Computed values

With rev-vdW-DF2, we obtain for the reaction MoO2Br2* + SiCl3* → MoO2Br* + SiBrCl3* on Si-terminated tetragonal MoSi2(112) (remark: further bonds break past the saddle) a Mo-Br distance in the transition state (breaking bond) of 3.60 Å, a Br-Si distance in the transition state (forming bond) of 2.72 Å, a magnitude of the transition state's imaginary frequency (rigid slab) of 158 cm-1, a net Bader charge on the adsorbate in the transition state of -2.49 e and a zero-point correction to the forward barrier of -0.02 eV.
Calculations on the reaction MoBr4* → MoBr3* + Br* on Mo/N-terminated β-Mo2N(001) with rev-vdW-DF2 (remark: it probably has a faster way to split; a reactant or product has no intact minimum) yield a Mo-Br distance in the transition state (breaking bond) of 2.85 Å, a magnitude of the transition state's imaginary frequency (rigid slab) of 29 cm-1, a net Bader charge on the adsorbate in the transition state of -1.12 e and a zero-point correction to the forward barrier of -0.02 eV.
Calculations on the bond-breaking step MoO2Br2* → MoO2Br* + Br* on boron-precovered molybdenum (110), 23.2 B nm⁻² (slab cell with a surface area of 1.12 nm²) with rev-vdW-DF2 yield a Mo-Br distance in the transition state (breaking bond) of 2.50 Å, a magnitude of the transition state's imaginary frequency (rigid slab) of 46 cm-1, a net Bader charge on the adsorbate in the transition state of 0.06 e and a zero-point correction to the forward barrier of -0.01 eV.
Calculations on the surface reaction MoBr(ads) → Mo(ads) + Br(ads) on Si-terminated Mo5Si3(110) with rev-vdW-DF2 (remark: the barrier may be too low, as DFT didn't follow the whole path) yield a Mo-Br distance in the transition state (breaking bond) of 3.49 Å, a magnitude of the transition state's imaginary frequency (rigid slab) of 28 cm-1, a net Bader charge on the adsorbate in the transition state of -0.48 e and a zero-point correction to the forward barrier of -0.01 eV.